First-principles data

the reaction MoBr4(g) + 2 BH3(g) → Mo(s) + 2 BHBr2(g) + 2 H2(g); r2SCAN+rVV10//rev-vdW-DF2 (remark: this method missed its lab check, putting depositions too far uphill); E_elec(products) − E_elec(reactants): -1.89 eV; free energy change of the reaction at 200 °C, 1 bar of each gas: -2.40 eV; free energy change of the reaction at 300 °C, 1 bar of each gas: -2.49 eV; free energy change of the reaction at 400 °C, 1 bar of each gas: -2.57 eV
the reaction RuO4(g) + 8/3 NH3(g) → Ru(s) + 4/3 N2(g) + 4 H2O(g); r2SCAN+rVV10//rev-vdW-DF2 (remark: this method missed its lab check, putting depositions too far uphill); E_elec(products) − E_elec(reactants): -4.53 eV; free energy change of the reaction at 200 °C, 1 bar of each gas: -5.84 eV; free energy change of the reaction at 300 °C, 1 bar of each gas: -6.10 eV; free energy change of the reaction at 400 °C, 1 bar of each gas: -6.35 eV
reaction Rh(acac)(CO)2(g) + 19/2 O3(g) → Rh(s) + 3 CO2(g) + 4 CO(g) + 19/2 O2(g) + 7/2 H2O(g), acac: acetylacetonate; RPBE//rev-vdW-DF2 (remark: this method missed its lab check, putting depositions too far uphill); E_elec(products) − E_elec(reactants): -29.96 eV; free energy change of the reaction at 200 °C, 1 bar of each gas: -36.72 eV; free energy change of the reaction at 300 °C, 1 bar of each gas: -38.10 eV; free energy change of the reaction at 400 °C, 1 bar of each gas: -39.45 eV
reaction Ir(MeCp)(chd)(g) + 12 HCOOH(g) → Ir(s) + 24 CO(g) + 39/2 H2(g), chd: 1,3-cyclohexadiene; rev-vdW-DF2 (remark: this method missed its lab check, putting depositions too far uphill); E_elec(products) − E_elec(reactants): 28.85 eV; free energy change of the reaction at 200 °C, 1 bar of each gas: 3.46 eV; free energy change of the reaction at 300 °C, 1 bar of each gas: -0.77 eV; free energy change of the reaction at 400 °C, 1 bar of each gas: -5.03 eV